First-principles data

formula & space group & case & method & result \\
\hline
Ga$_{4}$Ag$_{2}$YCa & Amm2 & -1.5% uniaxial deformation along [100] & r²SCAN & cell volume per atom 19 A^3/atom \\
Al$_{3}$Ti$_{6}$C$_{2}$N & P6$_{3}$22 & -1.5% (0001) biaxial strain & PET-OMat-S (machine-learned potential) & total energy per atom referenced to zero strain 6.430 meV atom⁻¹; average in-plane normal stress (+ tensile, − compressive) -5.174 GPa \\
CoRuCe & Imma & - & PBEsol & magnetic moment 0.2 μB per atom \\
GaNi$_{2}$Ti & P4/mmm & -1.6% (001) biaxial strain & PET-OMat-S (machine-learned potential) & total energy per atom referenced to zero strain 2.775 meV atom⁻¹; average in-plane normal stress (+ tensile, − compressive) -2.112 GPa \\